DFT results

We ran GFN1-xTB (tight binding) on rhombohedral Si3Sn (space group #160) and found that its volume is 24.1 Å³/atom.

When rhombohedral Fe3O6S (space group #146) is calculated with PBE+U, the lattice constant a is 5.363 Å and the lattice constant c is 15.02 Å.

We ran PET-OMat-S (machine-learned potential) on tetragonal CdO3Zn2 (space group #119) and found that its volume is 13.8 Å³/atom.

We ran LDA on NaZnAs (space group P4/nmm) (+0.75% biaxial strain in the (001) plane) and found that its energy relative to the unstrained cell is 0.816 meV/atom and its mean in-plane stress, positive in tension is 0.875 GPa.